Computed values

compound & symmetry & case & method & remark & result & measured \\
\hline
Cl2Fr3H & P-3m1 & - & PBEsol & - & shear modulus (Hill average) 6.07 GPa; Young's modulus (Hill average) 15.52 GPa; elastic constant C11 18.28 GPa; elastic constant C12 6.62 GPa; elastic constant C13 9.41 GPa & - \\
KPbTa2O6 & Fm-3m & - & r2SCAN & - & bulk modulus 209 GPa & - \\
CdMnS2 & Cm & - & HSE06 & - & magnetic moment 0.00 μB/atom & - \\
ordered Ba3ZnGa0.5In1.5 & Immm & - & PBEsol & - & formation energy -0.31 eV/atom & - \\
MgSc2Se4 & P-42m & - & MS-B86bl & - & volume 30.7 Å³/atom & - \\
CoH6LiNa2 & P-3m1 & - & r2SCAN & - & electron effective mass 0.71 m_e & - \\
C11b AlCr2 & I4/mmm & under an applied pressure of 4 GPa & GW (G0W0 from PBEsol) & - & density of states within about 0.2 eV of the Fermi level 0.830 states/eV per atom; mean Fermi velocity 2.734 10⁵ m/s & - \\
Mg6Te5Se & C2/m & +1.2% shear strain between [001] and [010] & PBEsol & doubtful & hole mass (harmonic mean over directions) 0.319 m_e & - \\
Co2GaGe & Fm-3m & - & r2SCAN & - & computed band gap 0.00 eV & - \\
InGaTa2O8 & Cm & - & LDA & - & hole mass (harmonic mean over directions) 3.024 m_e & - \\
As2BaHfO8 & C2/m & - & LAK & doubtful & hole mass (harmonic mean over directions) 3.703 m_e & - \\
MgO6Sc2Si & R-3 & - & MACE-MPA-0 (machine-learned potential) & - & elastic constant C44 75.70 GPa; Poisson's ratio (Hill average) 0.235; longitudinal speed of sound in a polycrystal 8.246 km/s; transverse speed of sound in a polycrystal 4.855 km/s; elastic Debye temperature 738.6 K & - \\
Ca2Ir3Pb & R-3m & - & HSE06 & - & density of states within about 0.2 eV of the Fermi level 0.495 states/eV per atom & - \\
Ba2FeNPt & P4/mmm & under an applied pressure of 4 GPa & optB88-vdW & doubtful: differences from other cells or methods may come from unequal k-meshes, smearings or other settings & largest spin moment on one atom 2.267 μB & - \\
β-B2O3 & Cmc21 & - & r2SCAN & - & formation energy -2.57 eV/atom & B2O3 (hexagonal, P3121): formation enthalpy = -1272 kJ/mol \\
Ge2IrLa & Cmcm & - & PBEsol & - & bulk modulus 117 GPa & - \\
Co2MoNi7W2 & C2/m & - & EAM (force field) & - & volume 12.0 Å³/atom & - \\
Ba3SSe2 & Immm & - & HSE06 & doubtful & electron effective mass 0.42 m_e & - \\
Ti2Ag2CoCuAl2 & P-4m2 & - & HSE06 & - & magnetic moment 0.16 μB/atom & - \\
As2Mg2O8Sr & P-3 & - & AM05 & - & electron effective mass 0.48 m_e & - \\
GeMoSi & P3212 & - & r2SCAN & - & lattice constant a 4.695 Å; lattice constant c 6.679 Å; density 7.684 g/cm³; mean distance to the nearest neighbour 2.602 Å; shortest distance from Ge to its first shell of neighbours 2.601 Å; longest distance from Ge to its first shell of neighbours 2.748 Å & - \\
CuInIrTi & F-43m & - & PBEsol & - & density of states within about 0.2 eV of the Fermi level 0.855 states/eV per atom; mean Fermi velocity 2.849 10⁵ m/s; shear modulus (Hill average) 32.61 GPa; Young's modulus (Hill average) 92.24 GPa; elastic constant C11 192.5 GPa; elastic constant C12 173.2 GPa & - \\
Cu2NbRh2W & Imm2 & - & r2SCAN+SOC & - & formation energy 0.05 eV/atom & - \\
ordered HfS0.6Se1.2Te0.2 & P3m1 & - & LDA & - & computed band gap 0.00 eV & - \\